## ZrAl3(101) grown on ScNiSb(110)
r2SCAN+rVV10 results
minimum interfacial distance: 2.24 Å
interface dipole potential step ΔV: 0.843 eV

## WC(10-11) grown on Ga2Se3(010)
r2SCAN+rVV10 results
minimum interfacial distance: 2.27 Å
interface dipole potential step ΔV: -0.303 eV

## AlAs(100) grown on SiO2(001) [I-42d], fit 2
r2SCAN+rVV10 results
minimum interfacial distance: 1.68 Å

## NiAs(10-10) grown on YAlO3(110), fit 2
r2SCAN+rVV10 results
minimum interfacial distance: 1.90 Å
interface dipole potential step ΔV: 1.77 eV

## Pm-3m Sc3InN(100) on P21/c As2Se3(010), fit 2
r2SCAN+rVV10 results
minimum interfacial distance: 2.61 Å

## NaMgAs(101) grown on Si(100), fit 2
r2SCAN+rVV10 results
minimum interfacial distance: 2.47 Å
interface dipole potential step ΔV: -2.13 eV

## Fm-3m ScS(100) on P-3m1 PtS2(0001)
r2SCAN+rVV10 results
minimum interfacial distance: 2.47 Å
interface dipole potential step ΔV: -2.55 eV

## Im-3m Ra(110) on I-42d CuAlTe2(110)
r2SCAN+rVV10 results
minimum interfacial distance: 3.32 Å
interface dipole potential step ΔV: -1.54 eV

## Ag3Sn(100) grown on InSb(110)
r2SCAN+rVV10 results
minimum interfacial distance: 2.81 Å
interface dipole potential step ΔV: 0.225 eV

## Fm-3m Al(111) on R3m Sb2TeSe2(0001)
r2SCAN+rVV10 results
minimum interfacial distance: 2.93 Å

## YRh2(111) grown on SrAgP(0001), fit 2
r2SCAN+rVV10 results
minimum interfacial distance: 2.24 Å
interface dipole potential step ΔV: -1.06 eV

## Al(100) grown on K2MgH4(001)
r2SCAN+rVV10 results
minimum interfacial distance: 3.91 Å
interface dipole potential step ΔV: 0.842 eV

## Ag(110) grown on ZrGeTe4(010)
r2SCAN+rVV10 results
minimum interfacial distance: 2.75 Å
interface dipole potential step ΔV: -0.375 eV

## MgPd(100) grown on Ba2OTe(001), fit 2
r2SCAN+rVV10 results
minimum interfacial distance: 2.73 Å
interface dipole potential step ΔV: 2.26 eV

## Al(111) grown on BiGaO3(010)
r2SCAN+rVV10 results
minimum interfacial distance: 3.21 Å
interface dipole potential step ΔV: 0.404 eV

## PdTe(10-10) grown on GeSe(100)
r2SCAN+rVV10 results
minimum interfacial distance: 3.08 Å
interface dipole potential step ΔV: 0.291 eV

## Ni2In3(01-11) grown on InSb(100)
r2SCAN+rVV10 results
minimum interfacial distance: 2.54 Å
interface dipole potential step ΔV: 0.0620 eV

## LaS(100) grown on SeO2(100)
r2SCAN+rVV10 results
minimum interfacial distance: 2.22 Å
interface dipole potential step ΔV: -3.41 eV

## SrPd5(10-10) grown on KNdS2(10-14)
r2SCAN+rVV10 results
minimum interfacial distance: 2.29 Å
interface dipole potential step ΔV: 1.72 eV

## Nb5Se4(110) grown on AgAlSe2(110), fit 2
r2SCAN+rVV10 results
minimum interfacial distance: 2.48 Å
interface dipole potential step ΔV: -1.00 eV

## Cu(100) grown on hexagonal CuAlO2(10-10)
r2SCAN+rVV10 results
minimum interfacial distance: 2.09 Å
interface dipole potential step ΔV: 0.685 eV

## Fe(110) grown on hexagonal CdSe(11-20)
r2SCAN+rVV10 results
minimum interfacial distance: 2.39 Å
interface dipole potential step ΔV: 0.526 eV

## P3121 GeO2(10-11) on Fd-3m C(110)
r2SCAN+rVV10 results
minimum interfacial distance: 1.39 Å

## Fm-3m Al(110) on P-3m1 CaI2(0001)
r2SCAN+rVV10 results
minimum interfacial distance: 3.89 Å
interface dipole potential step ΔV: 0.293 eV

## AuSn4(110) grown on HgCdO2(100)
r2SCAN+rVV10 results
minimum interfacial distance: 2.16 Å
interface dipole potential step ΔV: -0.177 eV

## Ni3Se2(10-11) grown on Ba3In2O6(001)
r2SCAN+rVV10 results
minimum interfacial distance: 2.02 Å
interface dipole potential step ΔV: 1.73 eV

## TmTl(100) grown on CoAl2O4(100)
r2SCAN+rVV10 results
minimum interfacial distance: 2.10 Å
interface dipole potential step ΔV: -1.21 eV

## BAs(110) grown on Cu2O(110)
r2SCAN+rVV10 results
minimum interfacial distance: 2.04 Å

## TiAl3(001) grown on KSmS2(10-14)
r2SCAN+rVV10 results
minimum interfacial distance: 2.47 Å
interface dipole potential step ΔV: 1.42 eV

## Pbcn V2C(010) on C2/m ZnV2O6(001)
r2SCAN+rVV10 results
minimum interfacial distance: 1.81 Å
interface dipole potential step ΔV: -0.929 eV

## LiCoO2(10-14) grown on KMgH3(100)
r2SCAN+rVV10 results
minimum interfacial distance: 1.59 Å

## V(110) grown on Al4CO4(010), fit 2
r2SCAN+rVV10 results
minimum interfacial distance: 1.97 Å
interface dipole potential step ΔV: 0.0597 eV